Simulation summary

Formula & Symmetry & Functional & E_form [eV per atom] & experiment \\
\hline
Ti2N2BrCl & Pc & r²SCAN+rVV10 & -1.60 & - \\
Cs2GeBr4 & I4/mmm, #139 & r2SCAN meta-GGA & -1.46 & - \\
UCoGa & P-62m & DFT (PBE) & -0.32 & - \\
Ra2P2PoS5 & P1, #1 & r²SCAN+D4 & -1.22 & - \\
BaSrZrTiO6 & P4/nmm & HSE06 hybrid DFT & -3.32 & - \\
Tl5Se2Br & I4/mcm, #140 & r²SCAN+rVV10 & -0.57 & formation enthalpy = -384.3 kJ/mol (298 K, EMF) \\
CaMnGa2Si & P4/nmm, #129 & r2SCAN meta-GGA & -0.45 & - \\
colquiriite-type LiCaVF6 & P-31c & r2SCAN meta-GGA & -3.59 & - \\
Cs3Cr4O12 & R3, #146 & r2SCAN meta-GGA & -2.10 & - \\
LuHfNbO6 & C2/c, #15 & DFT (PBE) & -3.13 & - \\
ZnCo2InSe4 & P-42m, #111 & r2SCAN meta-GGA & -0.50 & - \\
Nb3MoBe2B2 & Pmm2 & r2SCAN meta-GGA & -0.52 & - \\
Zn2AuGaO4 & R3m, #160 & r2SCAN meta-GGA & -1.30 & - \\
MnCoSi & Ima2, #46 & r2SCAN meta-GGA & -0.46 & - \\
FeNbI6 & P1 & r²SCAN+U+rVV10 & -0.50 & - \\
Sr2Ca2Al5 & P63/mmc, #194 & r2SCAN meta-GGA & -0.30 & - \\